Calculated properties

Fm-3m Al(100) on Pm-3m ScPd3(100), fit 4 / r2SCAN+rVV10 / work of separation: 3.95 J/m2 / shortest film–substrate distance: 2.37 Å / contact potential difference: -0.383 eV
bcc Na(111)/orthorhombic CaTi₂O₄(010), fit 4 / r2SCAN+rVV10 / work of separation: 1.01 J/m2 / shortest film–substrate distance: 2.29 Å / contact potential difference: -1.35 eV
P63/mmc Tm(0001) on Fd-3m LaMg2(111) / r2SCAN+rVV10 / work of separation: 2.24 J/m2 / shortest film–substrate distance: 3.26 Å / contact potential difference: -0.455 eV
orthorhombic PtSi(101)/monoclinic CaGa₄O₇(110) / r2SCAN+rVV10 (remark: this method failed a lab check: work of separation) / work of separation: 1.97 J/m2
cubic Na₂Se(110)/monoclinic ScNbO₄(010) / r2SCAN+rVV10 / work of separation: 0.715 J/m2 / shortest film–substrate distance: 2.38 Å / interface dipole (ID): -0.602 eV
tetragonal Sn(110)/hexagonal LiPd(10-11) / r2SCAN+rVV10 / work of separation: 1.88 J/m2 / shortest film–substrate distance: 2.61 Å / contact potential difference: 0.859 eV
hexagonal ZnO(11-20)/kesterite Cu₂ZnSnS₄(100) / r2SCAN+rVV10 / work of separation: 0.957 J/m2 / shortest film–substrate distance: 1.96 Å / interface dipole (ID): 0.361 eV
orthorhombic Ru₄Si₃(001)/tetragonal MnIr(112) / r2SCAN+rVV10 / work of separation: 5.75 J/m2 / shortest film–substrate distance: 2.42 Å / contact potential difference: 0.368 eV